Computed values

Q: What does r2SCAN ΔSCF give for S on O's site next to Sn on Hf's site in monoclinic HfO2 [P21/c] (charge +2, on the O site with 3 Hf at 2.04 to 2.14 Å, atom: Hf with 6 O at 2.02 to 2.27 Å and 1 S at 2.48 Å, 2.3 Å from the defect) (remark: such values missed their lab check, which had only other elements; the frozen core may make Hf's shifts 10 to 20% too large)?
A: The Hf 4f core-electron binding energy shift (ΔCEBE) relative to the pristine lattice is 0.38 eV, the Hf 4f BE shift due to initial-state effects, relative to the perfect lattice is 0.54 eV and the final-state contribution to the Hf 4f core-level shift relative to the perfect crystal is -0.16 eV.

Q: What does HSE06 ΔSCF give for a Hf atom (bonded to 2 F at 1.93 to 2.08 Å and 5 O at 2.06 to 2.40 Å; bonded to the added F; 1.1 Å into the orthorhombic Hf0.5Zr0.5O2 from the interface) at an O vacancy with added 2 F (charge +1; spin moment 1 μB; at the interface) in a stack of o-Hf$_{0.5}$Zr$_{0.5}$O$_{2}$(100)/a-SiO$_{2}$ heterostructure (remark: atoms' shifts narrowly missed their lab check; one small model of the interface; the alloy is an ordered stand-in; the mean of any spin-split line; the frozen core made Hf's shifts 21% too large in test molecules)?
A: The E$_{B}$(Hf 4f, with defect) − E$_{B}$(Hf 4f, same atom without defect) is 0.38 eV.

Task: estimate the r2SCAN ΔSCF on HSE06 geometries result for a Hf atom (bonded to 5 O at 1.99 to 2.29 Å and 1 Si at 3.15 Å; 3.2 Å from the defect's centre; 2.3 Å into the amorphous HfO2 from the interface) at a Si dangling bond (backed by three Si) (charge -1; 0.3 Å into the Si from the interface) in a stack of HfO2 on Si(001) (remark: atoms' shifts narrowly missed their lab check; one small model of the interface; without the defect, a final state kept from drawing electrons into an empty level; the frozen core made Hf's shifts 21% too large in test molecules).
Answer: E$_{B}$(Hf 4f, with defect) − E$_{B}$(Hf 4f, same atom without defect) -0.28 eV

Q: What does PBEsol ΔSCF on HSE06 geometries give for a Hf atom (bonded to 6 O at 2.06 to 2.30 Å and 1 Hf at 3.82 Å; 2.0 Å from the defect's centre; 2.2 Å into the amorphous HfO2 from the SiO2/HfO2 interface nearest the channel's upper face) at an O vacancy (charge 0; 1.1 Å into the amorphous HfO2 from the SiO2/HfO2 interface nearest the channel's upper face) in a stack of HfO2/SiO2 on Si(001) (remark: atoms' shifts narrowly missed their lab check; one small model of the interface; without the defect, a final state kept from drawing electrons into an empty level; a final state kept from drawing electrons into an empty level; the frozen core made Hf's shifts 21% too large in test molecules)?
A: The E$_{B}$(Hf 4f, with defect) − E$_{B}$(Hf 4f, same atom without defect) is -0.40 eV, the Hf 4f ΔBE, initial-state part (with defect minus without, same atom) is 0.01 eV and the screening part of the defect-induced Hf 4f core-level shift (same atom, with vs. without the defect) is -0.41 eV.

Task: estimate the r2SCAN ΔSCF on HSE06 geometries result for a Hf atom (bonded to 7 O at 2.01 to 2.37 Å; 4.6 Å from the defect's centre; 0.3 Å into the amorphous HfO2 from the interface) at interstitial H (charge +1; 1.3 Å into the amorphous HfO2 from the interface) in a stack of HfO$_{2}$ on SiO$_{2}$ (both amorphous) (remark: atoms' shifts narrowly missed their lab check; one small model of the interface; includes a wider rearrangement of the stack; the frozen core made Hf's shifts 21% too large in test molecules).
Answer: E$_{B}$(Hf 4f, with defect) − E$_{B}$(Hf 4f, same atom without defect) 0.30 eV